Computed values

With M05-2X, we obtain for C₁₃H₁₇Br₂N₅O₂Pt (P1̄) a computed Eg of 6.0 eV. With PBEsol+SOC, we obtain for titanium silicide (Ti₃Si) (Pm3̄n) a computed Eg of 0.0 eV. In experiments on unstrained Pb3O4 (red lead, P42/mbc), the band gap is 2.14 eV. With HSE12s, we obtain for lead oxide (Pb₃O₄) (Pbam) ((001) plane strained biaxially by +0.5%) a computed Eg of 2.1 eV. Calculations on CsAcSe2 (P63/mmc) with HSE06 yield a computed Eg of 3.3 eV. With LDA, we obtain for hafnium telluride (HfTe₂) (I4̄2d) a computed Eg of 0.9 eV. Calculations on Mg2CdZnS4 (P3m1) with DD-r2SCANH yield a computed Eg of 3.7 eV. Calculations on ordered TaW₀.₅Mo₀.₅Se₄ (P6̄m2) (uniaxially strained by +1.6% along [112̄0], zero transverse strain) with SOGGA yield a computed Eg of 0.0 eV. With HSE06+D3(BJ), we obtain for Ta2Te8ICl (C2) a computed Eg of 0.7 eV. Calculations on MgZnHg2SeTe3 (Aem2) with vdW-DF2 (remark: doubtful: the gap is so narrow that the bands may be crossed or inverted) yield a computed Eg of 0.0 eV. With PBEsol, we obtain for B1 CrC ((001) plane strained biaxially by -1%) a computed Eg of 0.0 eV. Calculations on magnesium chromium cobalt boride (MgCrCo₂B₄) (Pmmm) with HSE06 yield a computed Eg of 0.0 eV. Calculations on Mn3IrRhTe8 (Cm) (at 4 GPa) with HSEsol (remark: doubtful: it relaxed to a cell whose proportions differ from the given one's by over 8%) yield a computed Eg of 0.0 eV.